{"formula": "T-phase (P42/nmc) HfO2 (110) film with 6 layers of metal ions and vacuum on both sides", "case": "indexed on a 3.6 × 3.6 × 5.2 Å cell, with 2 × (O replaced by NH) on each face per 26 Å² cell", "xc": "one-shot HSE06 on r2SCAN+rVV10 orbitals and geometries", "remark": "not checked against measurements; it may have no barrier to the lower form; sensitive to the arrangement of H; only metastable; the k-mesh can miss a band edge", "mean electron affinity χ of the two faces, referenced to the bulk conduction band minimum [eV]": 0.92}
{"formula": "unsupported 6-cation-layer (100) slab cleaved from ferroelectric o-Hf0.5Zr0.5O2 (Pca21)", "case": "polar axis c, Hf and Zr in alternate planes, bare", "xc": "one-shot HSE06 on r2SCAN+rVV10 orbitals and geometries", "remark": "not checked against measurements; the k-mesh can miss a band edge", "depth of the bulk conduction band minimum below the vacuum level of the positive polar face [eV]": 2.83, "EA (bulk band edge, negative polar face) [eV]": 3.03}
{"formula": "a free-standing (111) film of 10 cation layers cut from polar orthorhombic (Pca21) ZrO2", "case": "polar axis c, bare", "xc": "one-shot HSE06 on r2SCAN+rVV10 orbitals and geometries", "remark": "not checked against measurements; the k-mesh can miss a band edge", "depth of the bulk conduction band minimum below the vacuum level of the positive polar face [eV]": 0.90, "EA (bulk band edge, negative polar face) [eV]": 4.20}
{"formula": "substrate-free ultrathin film of anatase-type TiO2 (parent space group I41/amd, (100) orientation, 8 cation layers)", "case": "2×1 cell, with 7 H2O taken up on each face per 72 Å² cell", "xc": "r2SCAN+rVV10", "remark": "not checked against measurements; some molecules are loosely bound and turn easily; sensitive to the arrangement of H; the k-mesh can miss a band edge", "mean electron affinity χ of the two faces, referenced to the bulk conduction band minimum [eV]": 4.08}